r2SCAN+U run on Al2Cs5CuNi2O10 (P1, #1) finished: shear modulus = 13 GPa, Young's modulus = 34 GPa